Calculated properties

Compound & Space group & System & Functional & Result \\
\hline
AgCuCdSiSe4 & I-4 & - & HSE06 & calculated E$_{gap}$ 1.40 eV \\
TiNi$_2$P$_2$ & I4/mmm, no. 139 & with the lattice vectors of ScNi$_2$P$_2$ & PBEsol+DMFT & maximum PM-phase persistent d-shell moment 0.233 Bohr magnetons; maximum instantaneous local moment of a d shell 1.669 Bohr magnetons; quasiparticle mass renormalisation 1.263 \\